Computed values

Ba4BrI4P (space group No. 12)
functional: r2SCAN
minimum distance from I to its nearest neighbors: 3.407 Å
distance from I to its farthest first-shell neighbor: 3.634 Å

I6SnSr2 (space group No. 12)
functional: r²SCAN+D3(BJ)
minimum distance from I to its nearest neighbors: 3.192 Å
distance from I to its farthest first-shell neighbor: 3.288 Å